Computed values

[DFT-r2SCAN] Ti3Se4 in P63/m, Re_Ti center, on 1 of 12 sublattice sites: lattice constant a = 9.787 Å, lattice constant c = 3.575 Å, mean distance from the doped site to its 6 nearest neighbours = 2.587 Å, change in volume per atom = -1.428 %
[DFT-r2SCAN] ZrWC2 in P3, Hf substituting for Zr (6-fold site), 1 in 9: lattice constant a = 5.378 Å, lattice constant c = 5.993 Å, mean distance from the doped site to its 6 nearest neighbours = 2.266 Å, change in volume per atom = -0.280 %